Calculated properties

Ge5Si11 (P1); DFT (r2SCAN); total magnetic moment per atom: 0.00 Bohr magnetons per atom
Ba3Ca3Mo2N8 (P212121); DFT (r2SCAN); total magnetic moment per atom: 0.00 Bohr magnetons per atom
cubic titanium trialuminide; r2SCAN+rVV10; total magnetic moment per atom: 0.00 Bohr magnetons per atom
CdRh2O4 (Fd-3m); DFT (r2SCAN); total magnetic moment per atom: 0.00 Bohr magnetons per atom
Ti4AlC3 (P63/mmc); DFT (r2SCAN); total magnetic moment per atom: 0.00 Bohr magnetons per atom
Sr3Pd2Cu (Pnma); DFT (r2SCAN); total magnetic moment per atom: 0.00 Bohr magnetons per atom
CaFe3O5 (Cmcm); DFT (r2SCAN); total magnetic moment per atom: 0.00 Bohr magnetons per atom
Cr5S8 (C2/m); DFT (r2SCAN) (remark: the magnetic order is undecided); total magnetic moment per atom: 0.62 Bohr magnetons per atom
TaNbO4 (I41/a); hybrid DFT (HSE06); total magnetic moment per atom: 0.00 Bohr magnetons per atom
Sc3Si5 (P-62m); DFT (r2SCAN); total magnetic moment per atom: 0.00 Bohr magnetons per atom
Ba8TaNb15O48 (Cm); r2SCANh; total magnetic moment per atom: 0.00 Bohr magnetons per atom
Fe8RuSe15 (R3); DFT (r2SCAN); total magnetic moment per atom: 0.00 Bohr magnetons per atom
WGa15Si8Te8 (C2); r2SCAN+rVV10 (remark: the magnetic order is undecided); total magnetic moment per atom: 0.03 Bohr magnetons per atom
RbCu3TiSe4 (P-43m); r2SCAN+rVV10; total magnetic moment per atom: 0.00 Bohr magnetons per atom
La4Co3O9 (Pnma); DFT (r2SCAN); total magnetic moment per atom: 0.00 Bohr magnetons per atom
2H-niobium diselenide; r2SCAN+rVV10 (remark: the magnetic order is undecided); total magnetic moment per atom: 0.29 Bohr magnetons per atom